Computed values

V2Mo3 [R-3m], neutral Mo vacancy (next to 4 Mo and 4 V), 35-atom cell by DFT (r2SCAN) -> mean outward shift of the defect site's first shell of neighbours -0.055 Å, largest shift of a host atom 0.075 Å
tetragonal MoSiC$_2$ [P$\bar{4}$m2], neutral $\mathrm{Si_{Mo}}$, supercell of 32 atoms by DFT (r2SCAN) -> mean outward shift of the defect site's first shell of neighbours -0.117 Å, largest shift of a host atom 0.127 Å
monoclinic Ac$_4$CoCl$_5$ [C2/m], neutral $\mathrm{Va_{Cl}}$ (6-fold site), supercell of 30 atoms by DFT (r2SCAN) -> mean outward shift of the defect site's first shell of neighbours -0.043 Å, largest shift of a host atom 0.228 Å
tetragonal Sr$_3$Ir$_4$Sn$_4$ [I$\bar{4}$2m], neutral $\mathrm{Sn_{Ir}}$, supercell of 33 atoms by DFT (r2SCAN) -> mean outward shift of the defect site's first shell of neighbours 0.133 Å, largest shift of a host atom 0.303 Å
rhombohedral Co$_3$Sn$_2$ [R$\bar{3}$m], neutral $\mathrm{Va_{Sn}}$ (6-fold site), supercell of 30 atoms by DFT (r2SCAN) -> mean outward shift of the defect site's first shell of neighbours 0.051 Å, largest shift of a host atom 0.267 Å
orthorhombic ordered InP$_{0.5}$As$_{0.5}$ [Pca2$_1$], neutral $\mathrm{Va_{In}}$ (next to 3 As and 1 P), supercell of 32 atoms by DFT (r2SCAN) -> mean outward shift of the defect site's first shell of neighbours -0.369 Å, largest shift of a host atom 0.822 Å
monoclinic Mn$_2$Fe$_3$Ni$_5$ [P2/m], neutral $\mathrm{Va_{Fe}}$ (next to 3 Fe, 1 Mn and 8 Ni), supercell of 30 atoms by DFT (PBEsol) (remark: doubtful) -> mean outward shift of the defect site's first shell of neighbours -0.037 Å, largest shift of a host atom 0.116 Å
tetragonal Ga$_2$Al$_5$Sb$_7$ [I$\bar{4}$m2], neutral $\mathrm{Va_{Sb}}$ (site 4 of 4), supercell of 28 atoms by DFT (r2SCAN) -> mean outward shift of the defect site's first shell of neighbours -0.230 Å, largest shift of a host atom 1.173 Å
orthorhombic La$_3$CuO$_6$ [Cmc2$_1$], neutral $\mathrm{Va_{O}}$ (site 2 of 4), supercell of 40 atoms by DFT (r2SCAN) -> mean outward shift of the defect site's first shell of neighbours 0.533 Å, largest shift of a host atom 0.543 Å
tetragonal MgRh$_2$Ga$_4$ [P4$_2$/mnm], neutral $\mathrm{Mg_{Rh}}$, supercell of 28 atoms by DFT (r2SCAN) -> mean outward shift of the defect site's first shell of neighbours 0.105 Å, largest shift of a host atom 0.344 Å
cubic ZrNbAl$_4$ [F$\bar{4}$3m], neutral $\mathrm{Va_{Nb}}$, supercell of 24 atoms by DFT (r2SCAN) -> mean outward shift of the defect site's first shell of neighbours 0.028 Å, largest shift of a host atom 0.038 Å
triclinic Sr$_3$PdGa$_3$ [P$\bar{1}$], neutral $\mathrm{Va_{Sr}}$ (next to 5 Ga and 3 Pd), supercell of 28 atoms by DFT (r2SCAN) -> mean outward shift of the defect site's first shell of neighbours -0.099 Å, largest shift of a host atom 1.028 Å
rhombohedral Co$_2$PdNiTe$_6$ [R3], neutral $\mathrm{Pd_{Co}}$ (next to 1 Pd and 6 Te), supercell of 30 atoms by DFT (PBEsol) -> mean outward shift of the defect site's first shell of neighbours 0.115 Å, largest shift of a host atom 0.174 Å
rhombohedral BaMnS$_2$O$_8$ [R$\bar{3}$], neutral $\mathrm{Mn_{S}}$, supercell of 36 atoms by DFT (r2SCAN) -> mean outward shift of the defect site's first shell of neighbours 0.181 Å, largest shift of a host atom 0.252 Å
Zr5TaZn4 [P4/mmm], neutral Ta-on-Zn antisite (next to 6 Zn and 8 Zr), 40-atom cell by DFT (r2SCAN) -> mean outward shift of the defect site's first shell of neighbours 0.001 Å, largest shift of a host atom 0.045 Å
tetragonal Ti$_3$Te$_2$ [I4/mmm], neutral $\mathrm{Va_{Te}}$, supercell of 45 atoms by r2SCAN+D3(BJ) -> mean outward shift of the defect site's first shell of neighbours -0.019 Å, largest shift of a host atom 0.114 Å
VSnS3Te [P3m1], neutral Sn vacancy, 24-atom cell by r2SCAN+D3(BJ) -> mean outward shift of the defect site's first shell of neighbours 0.057 Å, largest shift of a host atom 0.102 Å
orthorhombic Ba$_5$Pd$_2$Au [Fmmm], neutral $\mathrm{Va_{Pd}}$, supercell of 32 atoms by DFT (r2SCAN) (remark: doubtful: the result may have an error that comes from the set-up or the analysis) -> mean outward shift of the defect site's first shell of neighbours 0.124 Å
triclinic Cd$_5$Hg$_2$Se$_7$ [P1], neutral $\mathrm{Hg_{Cd}}$ (site 3 of 5), supercell of 28 atoms by DFT (r2SCAN) -> mean outward shift of the defect site's first shell of neighbours 0.020 Å, largest shift of a host atom 0.025 Å
tetragonal RhPt$_2$Zn [I4/mmm], neutral $\mathrm{Pt_{Zn}}$, supercell of 32 atoms by DFT (r2SCAN) -> mean outward shift of the defect site's first shell of neighbours 0.019 Å, largest shift of a host atom 0.032 Å
tetragonal ordered AgGa$_{0.5}$Al$_{0.5}$O$_2$ [I$\bar{4}$], neutral $\mathrm{Va_{Ag}}$ (site 2 of 2), supercell of 32 atoms by DFT (r2SCAN) -> mean outward shift of the defect site's first shell of neighbours 0.014 Å, largest shift of a host atom 0.133 Å
trigonal ZrMo$_3$S$_7$Te [P3m1], neutral $\mathrm{Va_{Mo}}$ (site 3 of 3), supercell of 36 atoms by r2SCAN+D3(BJ) -> mean outward shift of the defect site's first shell of neighbours 0.214 Å, largest shift of a host atom 0.476 Å
tetragonal LaPtInGa$_2$ [P4/nmm], neutral $\mathrm{Va_{Pt}}$, supercell of 30 atoms by DFT (r2SCAN) -> mean outward shift of the defect site's first shell of neighbours -0.484 Å, largest shift of a host atom 1.964 Å
triclinic ZnBiO$_3$ [P$\bar{1}$], neutral $\mathrm{Va_{Zn}}$ (site 3 of 4), supercell of 40 atoms by DFT (r2SCAN) -> mean outward shift of the defect site's first shell of neighbours 0.168 Å, largest shift of a host atom 0.280 Å
Pb3SnS4 [P-1], neutral S vacancy (next to 4 Pb and 2 Sn), 32-atom cell by hybrid DFT (HSE06) -> mean outward shift of the defect site's first shell of neighbours -0.062 Å, largest shift of a host atom 0.244 Å
Mg4Ga2N [I41/amd], neutral Mg vacancy (9-fold site), 28-atom cell by DFT (r2SCAN) -> mean outward shift of the defect site's first shell of neighbours 0.104 Å, largest shift of a host atom 0.220 Å
triclinic RaGa$_2$SiSe$_6$ [P1], neutral $\mathrm{Va_{Se}}$ (site 2 of 6), supercell of 30 atoms by hybrid DFT (HSE06) -> mean outward shift of the defect site's first shell of neighbours -0.380 Å, largest shift of a host atom 0.705 Å
orthorhombic Sc$_3$HfCo$_4$ [Pmmm], neutral $\mathrm{Va_{Sc}}$ (8-fold site), supercell of 32 atoms by DFT (r2SCAN) -> mean outward shift of the defect site's first shell of neighbours 0.098 Å, largest shift of a host atom 0.163 Å
RbIn4 [I4/mmm], neutral In vacancy (4-fold site), 25-atom cell by DFT (r2SCAN) -> mean outward shift of the defect site's first shell of neighbours 0.066 Å, largest shift of a host atom 0.180 Å
tetragonal ordered LaPt$_2$Ge$_{0.5}$Si$_{1.5}$ [P$\bar{4}$m2], neutral $\mathrm{Va_{Si}}$ (5-fold site), supercell of 30 atoms by DFT (r2SCAN) -> mean outward shift of the defect site's first shell of neighbours 0.210 Å, largest shift of a host atom 0.218 Å
rhombohedral Cd$_2$Zn$_5$S$_5$Te$_2$ [R3m], neutral $\mathrm{Va_{Te}}$ (site 2 of 2), supercell of 42 atoms by hybrid DFT (HSE06) -> mean outward shift of the defect site's first shell of neighbours -0.336 Å, largest shift of a host atom 1.058 Å
monoclinic Mg$_2$La$_3$Ga$_9$ [C2/m], neutral $\mathrm{Va_{La}}$ (next to 14 Ga and 2 Mg), supercell of 28 atoms by DFT (r2SCAN) -> mean outward shift of the defect site's first shell of neighbours -0.053 Å, largest shift of a host atom 0.372 Å